Computed values

| crystal | symmetry | case | method | e²qQ/h for ¹¹B [MHz] | net unpaired spin inside the atomic Voronoi polyhedron [electrons] |
|---|---|---|---|---|---|
| h-BN | P63/mmc | C on N's site next to O on N's site, at the measured lattice, charge +1, spin 1/2, about Cs symmetry, nucleus: B with 2 N at 1.43 Å and 1 C at 1.52 Å, 1.52 Å from the atom with the most spin | r2SCAN on HSE06 geometries | 4.13 | 0.018 |